DFT results

formula; symmetry; functional; formation energy from the elements [eV/atom]
Nb₂O₂F₃; C2/c; r2SCAN meta-GGA; -3.0
Ca₂Pt₂Ge; C2/c; DFT-LDA; -1.0
TlIn₂₆P₂₇; F4̄3m; r²SCAN+rVV10; -0.3
La6Rh3Au; P21/m; r2SCAN meta-GGA; -0.7
Ca2Ga3; Cmcm; r2SCAN meta-GGA; -0.4
SrAlAs; Pnma; r2SCAN meta-GGA; -0.9
CsSnSe₃; P1̄; r2SCAN meta-GGA; -0.8
Zr₅Sb₃S; P6₃/mcm; r²SCAN+rVV10; -1.1
MgGa2SiN4; Pmn21; r²SCAN+rVV10; -1.1
InSnBi; Pnma; r²SCAN+rVV10; 0.1
GeC₆P₂H₁₈Cl₄; P2₁/c; r²SCAN+rVV10; -0.4
Ag₂HgSiSe₄; I4̄2m; r²SCAN+rVV10; -0.3